Simulation summary

Q: What does HSE06 give for Y3SbBi2 (P-3m1, no. 164) (remark: without LO-TO splitting)?
A: The top zone-centre optical mode is 179 cm^-1.

Q: What does BLYP+SOC give for NiIrZrZn (F-43m, no. 216) (on the lattice of MgZrIrNi) (remark: doubtful)?
A: The largest local spin magnetic moment μ_spin is 0.000 μ_B.

Q: What does HSE06 give for ZrSi2C3 (P3m1, no. 156)?
A: The calculated band-gap energy is 1.4 eV.

Task: estimate the HSE06+D3 result for 2H-WS2 (P63/mmc, no. 194) (+6.75% shear strain between [0001] and [1-100]).
Answer: wavenumber of the lowest-lying optical phonon at the Brillouin zone centre (negative if imaginary) 14.93 cm^-1

Task: estimate the HSE06+D3(BJ) result for ordered Mo0.5W0.5SSe (Cm, no. 8).
Answer: mixing enthalpy with respect to Cm MoSSe and Cm WSSe -2.712 meV atom⁻¹

Q: What does MS-PBEl give for Ti2ZrN (C2/m, no. 12)?
A: The electronic DOS in a window of about ±0.4 eV centered on the Fermi energy is 0.585 states/eV per atom.

Q: What does SCAN give for GaLu2 (I4/mmm, no. 139)?
A: The electronic DOS in a window of about ±0.2 eV centered on the Fermi energy is 0.670 states/eV per atom and the ⟨v_F⟩ is 3.631 10⁵ m/s.

Q: What does HSE12s give for Al2Fe2La2C (C2/m, no. 12)?
A: The wavenumber of the lowest-lying optical phonon at the Brillouin zone centre (negative if imaginary) is 114.8 cm^-1.